{"compound": "monoclinic ZrO2", "space_group": "P21/c", "system": "Os on Zr's site, net spin 2 μB at charge +2 and 3 μB at charge +1", "method": "r2SCAN meta-GGA", "remark": "a lower electronic state was found; the carrier changes its orbital on the way; the host also self-traps holes; such barriers missed their lab check, and real ones can be far lower", "Marcus hole-capture barrier, q = +1 [eV]": 0.03}